Computed values

Crystal, Space group, Case, Functional, Remark, Result
monoclinic Th(NO3)2(OH)2·2H2O, C2/c, n-type carriers, HSE06+SOC, "The electrons are so heavy that they may hop rather than move in bands, which the calculation assumes", 900 K Seebeck coefficient when doped to 1e+18 carriers per cubic centimeter -774 uV/K; 900 K Seebeck coefficient when doped to 1e+19 carriers per cubic centimeter -575 uV/K; 900 K Seebeck coefficient when doped to 1e+20 carriers per cubic centimeter -377 uV/K; 900 K Seebeck coefficient when doped to 1e+21 carriers per cubic centimeter -178 uV/K
monoclinic VNaO2F2, P21, free holes, r2SCAN+SOC, -, 900 K Seebeck coefficient when doped to 1e+18 carriers per cubic centimeter 815 uV/K; 900 K Seebeck coefficient when doped to 1e+19 carriers per cubic centimeter 617 uV/K; 900 K Seebeck coefficient when doped to 1e+20 carriers per cubic centimeter 418 uV/K; 900 K Seebeck coefficient when doped to 1e+21 carriers per cubic centimeter 215 uV/K
tetragonal RhSbO4, I41md, free holes, HSE06+SOC, -, 900 K Seebeck coefficient when doped to 1e+18 carriers per cubic centimeter 846 uV/K; 900 K Seebeck coefficient when doped to 1e+19 carriers per cubic centimeter 648 uV/K; 900 K Seebeck coefficient when doped to 1e+20 carriers per cubic centimeter 449 uV/K; 900 K Seebeck coefficient when doped to 1e+21 carriers per cubic centimeter 251 uV/K
rhombohedral CdZn4Se5 (cadmium zinc selenide), R3m, free holes, HSE06+SOC, -, 900 K Seebeck coefficient when doped to 1e+18 carriers per cubic centimeter 590 uV/K; 900 K Seebeck coefficient when doped to 1e+19 carriers per cubic centimeter 394 uV/K; 900 K Seebeck coefficient when doped to 1e+20 carriers per cubic centimeter 212 uV/K; 900 K Seebeck coefficient when doped to 1e+21 carriers per cubic centimeter 94 uV/K
SmCuPb, P63mc, electrons, r2SCAN+SOC, "The undoped crystal's own electrons and holes change the coefficient by 10 μV/K or more up to 10²¹ per cm³ at 300 K, up to 10²¹ at 600 K and up to 10²¹ at 900 K, and the second set's often at heavier doping and lower temperature too. Those values hang on the overlap, and on giving electrons and holes the same relaxation time. r2SCAN can close a real gap. In the DFT code and without spin-orbit coupling, HSE06 gives these bands no gap", 900 K Seebeck coefficient when doped to 1e+18 carriers per cubic centimeter -36 uV/K; 900 K Seebeck coefficient when doped to 1e+19 carriers per cubic centimeter -36 uV/K; 900 K Seebeck coefficient when doped to 1e+20 carriers per cubic centimeter -39 uV/K; 900 K Seebeck coefficient when doped to 1e+21 carriers per cubic centimeter -50 uV/K
brannerite-type MgV2O6, C2/m, holes, r2SCAN+SOC, -, 900 K Seebeck coefficient when doped to 1e+18 carriers per cubic centimeter 835 uV/K; 900 K Seebeck coefficient when doped to 1e+19 carriers per cubic centimeter 637 uV/K; 900 K Seebeck coefficient when doped to 1e+20 carriers per cubic centimeter 439 uV/K; 900 K Seebeck coefficient when doped to 1e+21 carriers per cubic centimeter 242 uV/K
tetragonal Sr4SnTe5 (strontium tin telluride), I4/mmm, free holes, HSE06+SOC, -, 900 K Seebeck coefficient when doped to 1e+18 carriers per cubic centimeter 520 uV/K; 900 K Seebeck coefficient when doped to 1e+19 carriers per cubic centimeter 329 uV/K; 900 K Seebeck coefficient when doped to 1e+20 carriers per cubic centimeter 160 uV/K; 900 K Seebeck coefficient when doped to 1e+21 carriers per cubic centimeter 67 uV/K
sodalite-type Al6Sr4O12Se, -, free holes, r2SCAN+SOC, "The holes are so heavy that they may hop rather than move in bands, which the calculation assumes", 900 K Seebeck coefficient when doped to 1e+18 carriers per cubic centimeter 793 uV/K; 900 K Seebeck coefficient when doped to 1e+19 carriers per cubic centimeter 595 uV/K; 900 K Seebeck coefficient when doped to 1e+20 carriers per cubic centimeter 396 uV/K; 900 K Seebeck coefficient when doped to 1e+21 carriers per cubic centimeter 190 uV/K
D022 niobium trialuminide, -, n-type carriers, r2SCAN+SOC, "The undoped crystal's own electrons and holes change the coefficient by 10 μV/K or more up to 10²⁰ per cm³ at 300 K, up to 10²⁰ at 600 K and up to 10²¹ at 900 K, and the second set's often at heavier doping and lower temperature too. Those values, of which some even have their sign reversed, hang on the overlap, and on giving electrons and holes the same relaxation time. HSE06 gives these bands no gap", 900 K Seebeck coefficient when doped to 1e+18 carriers per cubic centimeter 19 uV/K; 900 K Seebeck coefficient when doped to 1e+19 carriers per cubic centimeter 18 uV/K; 900 K Seebeck coefficient when doped to 1e+20 carriers per cubic centimeter 14 uV/K; 900 K Seebeck coefficient when doped to 1e+21 carriers per cubic centimeter -30 uV/K
rhombohedral zirconium monobromide, R-3m, free holes, r2SCAN+SOC, "The undoped crystal's own electrons and holes change the coefficient by 10 μV/K or more up to 10²⁰ per cm³ at 300 K, up to 10²⁰ at 600 K and up to 10²⁰ at 900 K, and the second set's often at heavier doping and lower temperature too. Those values, of which some even have their sign reversed, hang on the gap, and on giving electrons and holes the same relaxation time. r2SCAN usually makes a gap too narrow. HSE06 gives these bands a gap of 0.14 eV", 900 K Seebeck coefficient when doped to 1e+18 carriers per cubic centimeter -20 uV/K; 900 K Seebeck coefficient when doped to 1e+19 carriers per cubic centimeter -18 uV/K; 900 K Seebeck coefficient when doped to 1e+20 carriers per cubic centimeter -3 uV/K; 900 K Seebeck coefficient when doped to 1e+21 carriers per cubic centimeter 42 uV/K
ZnS, P3m1, holes, r2SCAN+SOC, -, 900 K Seebeck coefficient when doped to 1e+18 carriers per cubic centimeter 724 uV/K; 900 K Seebeck coefficient when doped to 1e+19 carriers per cubic centimeter 526 uV/K; 900 K Seebeck coefficient when doped to 1e+20 carriers per cubic centimeter 330 uV/K
trigonal InLaTeO6, P-31c, free holes, r2SCAN+SOC, "The holes are so heavy that they may hop rather than move in bands, which the calculation assumes", 900 K Seebeck coefficient when doped to 1e+18 carriers per cubic centimeter 875 uV/K; 900 K Seebeck coefficient when doped to 1e+19 carriers per cubic centimeter 677 uV/K; 900 K Seebeck coefficient when doped to 1e+20 carriers per cubic centimeter 479 uV/K; 900 K Seebeck coefficient when doped to 1e+21 carriers per cubic centimeter 281 uV/K
reedmergnerite (NaSi3BO8), -, free holes, HSE06+SOC, "The holes are so heavy that they may hop rather than move in bands, which the calculation assumes", 900 K Seebeck coefficient when doped to 1e+18 carriers per cubic centimeter 843 uV/K; 900 K Seebeck coefficient when doped to 1e+19 carriers per cubic centimeter 645 uV/K; 900 K Seebeck coefficient when doped to 1e+20 carriers per cubic centimeter 447 uV/K; 900 K Seebeck coefficient when doped to 1e+21 carriers per cubic centimeter 251 uV/K
cubic antiperovskite Ca3AsN, -, n-type carriers, r2SCAN+SOC, "The undoped crystal's own electrons and holes change the coefficient by 10 μV/K or more up to 10¹⁸ per cm³ at 900 K, and the second set's often at heavier doping and lower temperature too. Those values hang on the gap, and on giving electrons and holes the same relaxation time. r2SCAN usually makes a gap too narrow. HSE06 gives these bands a gap of 1.44 eV", 900 K Seebeck coefficient when doped to 1e+18 carriers per cubic centimeter -576 uV/K; 900 K Seebeck coefficient when doped to 1e+19 carriers per cubic centimeter -391 uV/K; 900 K Seebeck coefficient when doped to 1e+20 carriers per cubic centimeter -204 uV/K; 900 K Seebeck coefficient when doped to 1e+21 carriers per cubic centimeter -72 uV/K
tetragonal CrAg3O4Cl, P4/nmm, free holes, HSE06+SOC, -, 900 K Seebeck coefficient when doped to 1e+18 carriers per cubic centimeter 764 uV/K; 900 K Seebeck coefficient when doped to 1e+19 carriers per cubic centimeter 566 uV/K; 900 K Seebeck coefficient when doped to 1e+20 carriers per cubic centimeter 367 uV/K; 900 K Seebeck coefficient when doped to 1e+21 carriers per cubic centimeter 168 uV/K
trigonal MgLa6Ge2S14, P3, n-type carriers, HSE06+SOC, -, 900 K Seebeck coefficient when doped to 1e+18 carriers per cubic centimeter -656 uV/K; 900 K Seebeck coefficient when doped to 1e+19 carriers per cubic centimeter -458 uV/K; 900 K Seebeck coefficient when doped to 1e+20 carriers per cubic centimeter -261 uV/K; 900 K Seebeck coefficient when doped to 1e+21 carriers per cubic centimeter -85 uV/K